DFT results

We ran r²SCAN on the (0001) Au2Ga2Sb surface in P63/mmc, #194 (film thickness 12.8 Å) and found that its work function is 4.3 eV.